Task: estimate the r2SCAN result for Au2 Gd1 Ge2 (I4/mmm).
Answer: calculated electronic band gap 0.0 eV

Q: What does HSE06 give for H1 O2 V1 (Pmn21)?
A: The calculated electronic band gap is 1.9 eV.

Q: What does r2SCAN give for La2 Mn1 O4 (Cmce)?
A: The calculated electronic band gap is 0.9 eV.

Q: What does PBE give for Au1 Li1 O2 (I4122)?
A: The calculated electronic band gap is 1.6 eV.

Task: estimate the r2SCAN result for orthorhombic BeSiN2.
Answer: calculated electronic band gap 5.8 eV

Task: estimate the r2SCAN result for Ba2 F7 Y1 (Immm).
Answer: calculated electronic band gap 7.1 eV

Q: What does DD-r2SCANH with spin-orbit coupling give for LaCoH6 (R-3m)?
A: The calculated electronic band gap is 3.6 eV.

Task: estimate the HSE06 result for Au1 Li2 P1 (Cmcm).
Answer: calculated electronic band gap 0.0 eV

Q: What does HSE06 give for ErCoO3 perovskite (remark: 4f levels left out)?
A: The calculated electronic band gap is 3.2 eV.

Q: What does HSE06 give for Mg3 Si1 Te1 (P4/nmm)?
A: The calculated electronic band gap is 1.3 eV.

Task: estimate the HSE06 result for Ga1 H4 Na1 (Cmcm).
Answer: calculated electronic band gap 2.5 eV

Q: What does HSE06 give for Cu1 Lu1 Te2 (P21/m)?
A: The calculated electronic band gap is 1.3 eV.